Calculated properties

Crystal & Space group & System & Method & Remark & ⁹¹Zr dipolar hyperfine term T (A∥ = a$_{iso}$ + 2T) [MHz] \\
\hline
HfZrO$_4$ & Pc, #7 & yttrium–titanium defect pair (Y$_\text{Zr}$–Ti$_\text{Hf}$), polar orthorhombic phase, Hf and Zr in alternate (001) planes, charge 0, spin 1/2, about C1 symmetry, nucleus: Zr with 7 O at 1.98 to 2.29 Å, 3.15 Å from the atom with the most spin & DD-PBE0 on HSE06 geometries & hardly checked against measurements for such a metal; a lower, rearranged state exists; the isotropic part lacks core polarization & -0.27 \\
m-ZrO$_2$ & - & tantalum–nitrogen defect pair (Ta$_\text{Zr}$–N$_\text{O}$), charge -1, spin 1/2, on the O site with 4 Zr at a mean 2.21 Å, about C1 symmetry, nucleus: Zr with 7 O at 2.05 to 2.29 Å, 3.48 Å from the atom with the most spin & DD-PBE0 on HSE06 geometries & hardly checked against measurements for such a metal; the isotropic part lacks core polarization & 0.55 \\